Computed values

formula; system; method; maximum retarding force on the recoiling OH fragment [eV/Å]; OH height relative to its initial position at maximum force [Å]; θ of ejected OH (from the normal, on clearing the surface) [deg]; in-plane COM kinetic energy of the outgoing OH as it escapes the surface [eV]; kinetic part of the OH rovibrational energy at escape [eV]; instantaneous kinetic energy of the substrate atoms as the OH breaks clear [eV]
Si0.5Ge0.5(100), with OH on each dimer's Si and H on its Ge, on alternate sides of the row; recoil ejection of OH from the surface, kick along the outward normal to the group OH as a whole, which has 1 O-Si bond to the surface and whose O lies 0.57 Å below the highest atom, 1.22 nm² cell at 0 K, one trajectory after a recoil of 5.792 eV; r2SCAN molecular dynamics; 3.88; 0.44; 24; 0.09; 0.01; 0.39